First-principles data

1. N on O's site in amorphous InGaZnO4 (cooled at 270 K/ps), at an O site originally bonded to Ga at 1.88 Å, In at 2.08 Å, Zn at 2.28 Å, In at 2.36 Å: HISS (remark: a learned potential made the glass; not checked against measurements, and a related check on crystals missed; a single hole may be bound too weakly; one site in one model) transition level below conduction band (0/-1) 1.43 eV, transition level above valence band (0/-1) 2.08 eV